DFT results

CoSi2 (cobalt disilicide) (Fm-3m, #225), W dopant on a Si site; GGA-PBEsol (remark: not checked against measurements); formation energy relative to that of W's most stable site (extreme Co-rich limit, where a native defect costs no energy) 0.06 eV; formation energy relative to that of W's most stable site (extreme Si-rich limit, where a native defect costs no energy) 0.49 eV; formation energy relative to that of W's most stable site (chemical potentials midway between their two extremes) 0.28 eV
Al3Zr (zirconium trialuminide) (I4/mmm, #139), W dopant on an Al site, the 4e Al site, D023 structure; GGA-PBEsol (remark: not checked against measurements); formation energy relative to that of W's most stable site (extreme Al-rich limit, where a native defect costs no energy) 2.37 eV; formation energy relative to that of W's most stable site (extreme Zr-rich limit, where a native defect costs no energy) 0.00 eV; formation energy relative to that of W's most stable site (chemical potentials midway between their two extremes) 0.63 eV
TiSi (titanium monosilicide) (Pnma, #62), W dopant on a Si site; GGA-PBEsol (remark: not checked against measurements); formation energy relative to that of W's most stable site (extreme Ti-rich limit, where a native defect costs no energy) 0.00 eV; formation energy relative to that of W's most stable site (extreme Si-rich limit, where a native defect costs no energy) 5.76 eV; formation energy relative to that of W's most stable site (chemical potentials midway between their two extremes) 2.43 eV
NbSi2 (niobium disilicide) (P6222, #180), W dopant on a Si site; RPBE (remark: not checked against measurements); formation energy relative to that of W's most stable site (extreme Nb-rich limit, where a native defect costs no energy) 0.00 eV; formation energy relative to that of W's most stable site (extreme Si-rich limit, where a native defect costs no energy) 6.06 eV; formation energy relative to that of W's most stable site (chemical potentials midway between their two extremes) 2.91 eV
MoSi2 (molybdenum disilicide) (I4/mmm, #139), W dopant on a Mo site; GGA-PBEsol (remark: not checked against measurements); formation energy relative to that of W's most stable site (extreme Mo-rich limit, where a native defect costs no energy) 0.41 eV; formation energy relative to that of W's most stable site (extreme Si-rich limit, where a native defect costs no energy) 0.00 eV; formation energy relative to that of W's most stable site (chemical potentials midway between their two extremes) 0.00 eV
RhSi (rhodium silicide) (Pnma, #62), W dopant on a Si site; RPBE (remark: not checked against measurements); formation energy relative to that of W's most stable site (extreme Rh-rich limit, where a native defect costs no energy) 0.00 eV; formation energy relative to that of W's most stable site (extreme Si-rich limit, where a native defect costs no energy) 3.51 eV; formation energy relative to that of W's most stable site (chemical potentials midway between their two extremes) 0.67 eV
RhAl (rhodium aluminide) (Pm-3m, #221), W dopant on a Rh site; RPBE (remark: not checked against measurements); formation energy relative to that of W's most stable site (extreme Rh-rich limit, where a native defect costs no energy) 0.96 eV; formation energy relative to that of W's most stable site (extreme Al-rich limit, where a native defect costs no energy) 0.00 eV; formation energy relative to that of W's most stable site (chemical potentials midway between their two extremes) 0.00 eV
NiSi2 (Fm-3m), W on Ni's site; GGA-PBEsol (remark: not checked against measurements; the real crystal may never be dilute in its defects; may not be converged with the cell's size); formation energy relative to that of W's most stable site (extreme Ni-rich limit, where a native defect costs no energy) 0.41 eV; formation energy relative to that of W's most stable site (extreme Si-rich limit, where a native defect costs no energy) 0.00 eV; formation energy relative to that of W's most stable site (chemical potentials midway between their two extremes) 0.00 eV